Calculated properties

1. clean TiN(100) surface, reaction Ru(dmbd)(CO)3 → Ru(dmbd)(CO)2* + CO* (Ru(dmbd)(CO)3 = tricarbonyl(2,3-dimethylbutadiene)ruthenium) at a full inhibitor layer of ethanol (bound by EtOH → C2H5O* + ½ H2; 6.7 per nm²), 1.78 nm² supercell, gas pressure 10 Pa: transition-state theory on optB88-vdW//r²SCAN+rVV10 (remark: not checked against measurements; an unconfirmed saddle; with estimated vibrations) Arrhenius activation energy of the reaction from the adsorbed state at 250 °C 1.91 eV, lg(k/s⁻¹) for the reaction starting from the adsorbed state, 250 °C -6.6, log kb (base 10, backward reaction, s⁻¹) at 250 °C 7.2, log10(forward TOF / s⁻¹) at 250 °C, without the back reaction -16.3
2. bare Cu(110) surface, reaction HfCl4 → HfCl3* + Cl*, 1.08 nm² supercell, gas pressure 10 Pa: transition-state theory on r²SCAN+rVV10 (remark: this method missed its lab check on sticking probabilities; the saddle may be that of another motion) Arrhenius activation energy of the reaction from the adsorbed state at 250 °C 0.64 eV, log10(A / s⁻¹) for the reaction from the adsorbed state at 250 °C 13.2, lg(k/s⁻¹) for the reaction starting from the adsorbed state, 250 °C 7.0, log kb (base 10, backward reaction, s⁻¹) at 250 °C 10.9, log10(forward TOF / s⁻¹) at 250 °C, without the back reaction 4.1
3. amorphous SiO2 with 4.1 OH per nm², reaction O-H* + Ru(dmpd)2 → O-Ru(dmpd)* + Hdmpd (Ru(dmpd)2 = bis(2,4-dimethylpentadienyl)ruthenium) at a full inhibitor layer of (dimethylamino)trimethylsilane (bound by SiMe3(NMe2) + H* → SiC3H9* + C2H7N; 2.8 per nm²), less one molecule per cell,, 1.45 nm² cell, gas at 10 Pa: transition-state theory on ωB97M-V//r²SCAN+rVV10 (remark: not checked against measurements; one patch of a glass that a learned potential made; the slab has a lower form; with estimated vibrations) Arrhenius activation energy of the reaction from the adsorbed state at 250 °C 1.36 eV, lg(k/s⁻¹) for the reaction starting from the adsorbed state, 250 °C 0.7, log kb (base 10, backward reaction, s⁻¹) at 250 °C 9.3, log10 γ (γ = reaction probability per collision) at 250 °C -11.1
4. bare Mo(110) surface, reaction MoO2Cl2 → MoOCl2* + O* at a full inhibitor layer of N,N-dimethylaniline (bound by PhNMe2 → C8H10N* + ½ H2; 2.0 per nm²), 1.54 nm² supercell, gas pressure 10 Pa: transition-state theory on optB88-vdW//r²SCAN+rVV10 (remark: not checked against measurements; an unconfirmed saddle; with estimated vibrations) Arrhenius activation energy of the reaction from the adsorbed state at 400 °C 0.60 eV, lg(k/s⁻¹) for the reaction starting from the adsorbed state, 400 °C 8.7, log kb (base 10, backward reaction, s⁻¹) at 400 °C 12.2, log10(forward TOF / s⁻¹) at 400 °C, without the back reaction 4.2
5. hydroxylated monoclinic ZrO2(-111), with 4.5 bridging OH per nm², reaction O-H* + Zr(NMe2)4 → O-Zr(NMe2)3* + HNMe2 (Zr(NMe2)4 = tetrakis(dimethylamido)zirconium) at a full inhibitor layer of bis(dimethylamino)dimethylsilane (bound by SiMe2(NMe2)2 + H* → SiC4H12N* + C2H7N; 2.3 per nm²), less one molecule per cell,, 1.33 nm² cell, gas at 10 Pa: transition-state theory on ωB97M-V//r²SCAN+rVV10 (remark: not checked against measurements; with estimated vibrations) Arrhenius activation energy of the reaction from the adsorbed state at 250 °C 0.50 eV, lg(k/s⁻¹) for the reaction starting from the adsorbed state, 250 °C 8.3, log kb (base 10, backward reaction, s⁻¹) at 250 °C 6.8, log10 γ (γ = reaction probability per collision) at 250 °C 0.0
6. a-HfO₂ slab with 6.7 surface OH per nm², reaction Ru(tmm)(CO)3 → Ru(tmm)(CO)2* + CO (Ru(tmm)(CO)3 = tricarbonyl(trimethylenemethane)ruthenium) at a full inhibitor layer of ethanol (bound by EtOH + OH* → C2H5O* + H2O; 5.9 per nm²), less one molecule per cell,, 1.19 nm² supercell, gas pressure 10 Pa: transition-state theory on r²SCAN+rVV10 (remark: not checked against measurements; one patch of a glass that a learned potential made; with estimated vibrations) Arrhenius activation energy of the reaction from the adsorbed state at 250 °C 2.32 eV, log10(A / s⁻¹) for the reaction from the adsorbed state at 250 °C 13.2, lg(k/s⁻¹) for the reaction starting from the adsorbed state, 250 °C -9.2, log kb (base 10, backward reaction, s⁻¹) at 250 °C 10.6, Arrhenius activation energy of the gaseous product's desorption step, 250 °C 0.44 eV, log10 of the prefactor of desorption of the gaseous product in s⁻¹ at 250 °C 13.9
7. NH₂/NH-terminated amorphous Si₃N₄ (4.3 NH₂/nm², 4.3 NH/nm²), reaction NH2* + imidazole → N2C3H3* + NH3, 1.16 nm² supercell, gas pressure 10 Pa: transition-state theory on r²SCAN+rVV10 (remark: this method missed its lab check on sticking probabilities; its edge-sharing tetrahedra may be unusually reactive; one patch of a glass that a learned potential made; other bonds change too; the slab has a lower form; with estimated vibrations) Arrhenius activation energy of the reaction from the adsorbed state at 250 °C 1.70 eV, log10(A / s⁻¹) for the reaction from the adsorbed state at 250 °C 12.3, lg(k/s⁻¹) for the reaction starting from the adsorbed state, 250 °C -4.0, log kb (base 10, backward reaction, s⁻¹) at 250 °C 0.1, log10 γ (γ = reaction probability per collision) at 250 °C -13.0
8. a-Ta₂O₅ slab with 4.7 surface OH per nm², reaction O-H* + HfCl4 → O-HfCl3* + HCl at a full inhibitor layer of butanethiol (bound by BuSH + OH* → C4H9S* + H2O; 3.1 per nm²), 1.27 nm² supercell, gas pressure 10 Pa: transition-state theory on optB88-vdW//r²SCAN+rVV10 (remark: not checked against measurements; an unconfirmed saddle; one patch of a glass that a learned potential made; the slab has a lower form; with estimated vibrations) Arrhenius activation energy of the reaction from the adsorbed state at 250 °C 0.74 eV, lg(k/s⁻¹) for the reaction starting from the adsorbed state, 250 °C 6.0, log10 γ (γ = reaction probability per collision) at 250 °C 0.0
9. bare Pt(111) surface, reaction [C4H9S]* + MoO2Cl2 → Cl* + [C4H9S]MoO2Cl at a full inhibitor layer of butanethiol (bound by BuSH → C4H9S* + ½ H2; 5.4 per nm²), less one molecule per cell,, 1.67 nm² supercell, gas pressure 10 Pa: transition-state theory on rev-vdW-DF2//r²SCAN+rVV10 (remark: not checked against measurements; from a constrained structure, not a true saddle; the adsorbed precursor is ionized, so this holds only at about one per cell; the products lie above the transition state; the top may be a constrained point on the way into the layer; with estimated vibrations) Arrhenius activation energy of the reaction from the adsorbed state at 400 °C 1.00 eV, lg(k/s⁻¹) for the reaction starting from the adsorbed state, 400 °C 4.7
10. clean C54-TiSi₂(001), reaction Mo(C6H6)2 → C12H11Mo* + H* (by C-H scission), 1.57 nm² supercell, gas pressure 10 Pa: transition-state theory on rev-vdW-DF2//r²SCAN+rVV10 (remark: this method missed its lab check on sticking probabilities; a lower, reacted state exists; the saddle may be that of another motion; the slab has a lower form) Arrhenius activation energy of the reaction from the adsorbed state at 250 °C 1.42 eV, lg(k/s⁻¹) for the reaction starting from the adsorbed state, 250 °C -0.8, log kb (base 10, backward reaction, s⁻¹) at 250 °C -18.4
11. bare W(110), reaction HfCpCl3 → Hf(C5H5)Cl2* + Cl* (HfCpCl3 = trichloro(cyclopentadienyl)hafnium) at a full inhibitor layer of butanethiol (bound by BuSH → C4H9* + S* + ½ H2; 2.7 per nm²), less one molecule per cell,, 1.48 nm² cell, gas at 10 Pa: transition-state theory on optB88-vdW//r²SCAN+rVV10 (remark: not checked against measurements; with estimated vibrations) Arrhenius activation energy of the reaction from the adsorbed state at 250 °C 0.37 eV, lg(k/s⁻¹) for the reaction starting from the adsorbed state, 250 °C 9.5, log kb (base 10, backward reaction, s⁻¹) at 250 °C 9.1, log10(forward TOF / s⁻¹) at 250 °C, without the back reaction 4.1
12. bare Ru(0001) surface, reaction Ru(cymene)(chd) → Ru(cymene)* + chd* (Ru(cymene)(chd) = (1,3-cyclohexadiene)(p-cymene)ruthenium) at a full inhibitor layer of (dimethylamino)trimethylsilane (bound by SiMe3(NMe2) → SiC5H14N* + ½ H2; 1.9 per nm²), less one molecule per cell,, 1.57 nm² supercell, gas pressure 10 Pa: transition-state theory on r²SCAN+rVV10 (remark: not checked against measurements; a spectator ligand has slipped on or left its metal; an unconfirmed saddle; with estimated vibrations) Arrhenius activation energy of the reaction from the adsorbed state at 250 °C 1.63 eV, log10(A / s⁻¹) for the reaction from the adsorbed state at 250 °C 13.1, lg(k/s⁻¹) for the reaction starting from the adsorbed state, 250 °C -2.6, log kb (base 10, backward reaction, s⁻¹) at 250 °C 1.6, log10(forward TOF / s⁻¹) at 250 °C, without the back reaction -2.6
13. a-Al₂O₃ slab with 7.2 surface OH per nm², reaction C2H3O2* + H2 → AcOH + H* at a full inhibitor layer of acetic acid (bound by AcOH + OH* → C2H3O2* + H2O; 5.4 per nm²), 1.11 nm² supercell, gas pressure 10 Pa: transition-state theory on r²SCAN+rVV10 (remark: this method missed its lab check on layers' densities and losses; one patch of a glass that a learned potential made; the reference surface relaxed to a lower form; the slab has a lower form) Arrhenius activation energy of the reaction from the adsorbed state at 250 °C 1.33 eV, log10(A / s⁻¹) for the reaction from the adsorbed state at 250 °C 10.3, lg(k/s⁻¹) for the reaction starting from the adsorbed state, 250 °C -2.6, Arrhenius activation energy of the gaseous product's desorption step, 250 °C 0.63 eV, log10 of the prefactor of desorption of the gaseous product in s⁻¹ at 250 °C 18.1, log10 k_des (k_des in s⁻¹) for the gaseous product at 250 °C 12.1
14. Si(100)-(2×1) with H-Si-Si-H surface dimers (one H per dimer atom), reaction MoO2Br2 → MoOBr2(H)* + O* (in which its Mo-O bond parts, with what it took from the surface in brackets), 1.18 nm² supercell, gas pressure 10 Pa: transition-state theory on optB88-vdW//r²SCAN+rVV10 (remark: r2SCAN+rVV10 missed its lab check on sticking probabilities) Arrhenius activation energy of the reaction from the adsorbed state at 250 °C 0.86 eV, lg(k/s⁻¹) for the reaction starting from the adsorbed state, 250 °C 3.5, log kb (base 10, backward reaction, s⁻¹) at 250 °C -3.6, log10 γ (γ = reaction probability per collision) at 250 °C -9.1
15. bare Co(0001), reaction CoCp2 → C10H9Co* + H* (by C-H scission; CoCp2 = bis(cyclopentadienyl)cobalt) at a full inhibitor layer of (dimethylamino)trimethylsilane (bound by SiMe3(NMe2) → SiC5H14N* + ½ H2; 2.0 per nm²), less one molecule per cell,, 1.47 nm² cell, gas at 10 Pa: transition-state theory on r²SCAN+rVV10 (remark: not checked against measurements; its electronic state is in doubt; with estimated vibrations) Arrhenius activation energy of the reaction from the adsorbed state at 250 °C 0.26 eV, log10(A / s⁻¹) for the reaction from the adsorbed state at 250 °C 11.2, lg(k/s⁻¹) for the reaction starting from the adsorbed state, 250 °C 8.7, log kb (base 10, backward reaction, s⁻¹) at 250 °C 3.0, log10 γ (γ = reaction probability per collision) at 250 °C 0.0
16. Cu₂O(100) with 5.6×10¹⁴ cm⁻² bridging OH (copper native oxide model), reaction O-H* + Ru(acac)2(CO)2 → O-Ru(acac)(CO)2* + Hacac (Ru(acac)2(CO)2 = bis(acetylacetonato)dicarbonylruthenium), 1.43 nm² supercell, gas pressure 10 Pa: transition-state theory on HSE06-D3(BJ)//r²SCAN+rVV10 (remark: r2SCAN+rVV10 missed its lab check on sticking probabilities; a higher saddle may lie on the way; an unconfirmed saddle; from a constrained structure, not a true saddle) Arrhenius activation energy of the reaction from the adsorbed state at 250 °C 1.06 eV, lg(k/s⁻¹) for the reaction starting from the adsorbed state, 250 °C 1.3, log kb (base 10, backward reaction, s⁻¹) at 250 °C 6.1, log10 γ (γ = reaction probability per collision) at 250 °C -7.5